Simulation summary

According to PBEsol, a 2D SnGeSSe sheet with the SnS prototype structure, Ge and S on the upper face and Sn and Se on the lower face (in a form that is relaxed from a start with the two planes slid opposite ways, and the metals close together between the chalcogens, on the polar form's lattice) (remark: not checked against measurements) has a ΔE vs. the polar structure of 34.00 meV per 4-atom cell.
According to PBEsol, a monolayer of SnSe isostructural with SnS (at +2% biaxial strain, in a form that is relaxed from a start with the two planes slid opposite ways, and the metals close together between the chalcogens, on the polar form's lattice) (remark: not checked against measurements) has a ΔE vs. the polar structure of 310.20 meV per 4-atom cell.
At the r2SCAN+rVV10 level, a Janus monolayer of SnS-type SiGeTe2 with the SiTe half above and the GeTe half below (lowest form kept from a search in a 2×2 cell, on the polar form's lattice, space group Pm) (remark: not checked against measurements; the gap closes away from the polar form, so it's sensitive to the k-mesh; the gap closes, so it's sensitive to the k-mesh; only roughly relaxed, and may have returned to the polar or another known form) shows a ΔE vs. the polar structure of 0.00 meV per 4-atom cell.
According to LDA, an SnS-type monolayer of SnSiSSe (Si and Se above, Sn and S below) (in a form that is relaxed from a start with the two planes slid opposite ways, and the metals close together between the chalcogens, on the polar form's lattice) (remark: not checked against measurements) has a ΔE vs. the polar structure of -57.03 meV per 4-atom cell.
At the PBEsol level, a Janus monolayer of SnS-type PbSnTe2 with the SnTe half above and the PbTe half below (paraelectric reference structure, own optimized lattice constants) (remark: not checked against measurements; it has no polar well) shows a ΔE vs. the polar structure of 0.00 meV per 4-atom cell.